{"formula": "Al3CoTa2", "sg": "P63/mmc, hexagonal", "xc": "rSCAN", "remark": "doubtful: it includes the strain energy of another functional's geometry", "E_form [eV/atom]": -0.43}
{"formula": "PtBaGe2", "sg": "R-3m, rhombohedral", "xc": "GGA-PBEsol", "E_form [eV/atom]": -0.73}
{"formula": "PbSnTe2", "sg": "Pmmm", "xc": "HSE06 hybrid DFT", "E_form [eV/atom]": -0.37}
{"formula": "Zr5HfC6", "sg": "C2/m, monoclinic", "xc": "PET-MAD-S 1.6 (machine-learned potential)", "E_form [eV/atom]": -1.07}
{"formula": "AgHfSi2", "sg": "P4/nmm, tetragonal", "xc": "SevenNet-l3i5 (machine-learned potential)", "E_form [eV/atom]": -0.29}
{"formula": "Al2AuAg7Sb", "sg": "Cm, monoclinic", "xc": "rMS-RPBEl", "remark": "doubtful: it includes the strain energy of another functional's geometry", "E_form [eV/atom]": -0.10}
{"formula": "CsSe3Cl", "sg": "R3m", "xc": "AM05", "E_form [eV/atom]": -0.49}
{"formula": "SnSc6GeS4", "sg": "C2/m, monoclinic", "xc": "r2SCAN+rVV10", "remark": "doubtful: it includes the strain energy of another functional's geometry", "E_form [eV/atom]": -1.72}
{"formula": "Y6AsP4Bi", "sg": "C2/m, monoclinic", "xc": "r2SCAN meta-GGA", "E_form [eV/atom]": -1.71}
{"formula": "Co2WHf3Ge3", "sg": "Amm2, orthorhombic", "xc": "DFT-LDA", "remark": "doubtful: it includes the strain energy of another functional's geometry", "E_form [eV/atom]": -0.63}
{"formula": "Sr4Sb2Se", "sg": "I4/mmm", "xc": "DFT-LDA", "E_form [eV/atom]": -1.26}
{"formula": "Au3YAs2", "sg": "C2/m, monoclinic", "xc": "r2SCAN meta-GGA", "remark": "doubtful: it includes the strain energy of another functional's geometry", "E_form [eV/atom]": -0.44}
{"formula": "NiCo2Ga3", "sg": "P4/mmm", "xc": "GGA-PBEsol", "E_form [eV/atom]": -0.36}
{"formula": "CaAs", "sg": "P63/mmc, hexagonal", "case": "initial structure: wurtzite", "xc": "DFT-LDA", "E_form [eV/atom]": -0.59}
{"formula": "zinc-blende CdSe", "sg": "F-43m", "experiment": "CdSe (wurtzite, P63mc): formation enthalpy = -34.6 kcal/mol (298 K)", "xc": "rSCAN", "remark": "doubtful: it includes the strain energy of another functional's geometry", "E_form [eV/atom]": -0.75}
{"formula": "PbHgCuAgS4", "sg": "I-4, tetragonal", "xc": "PET-OMAD-S (machine-learned potential)", "E_form [eV/atom]": -0.18}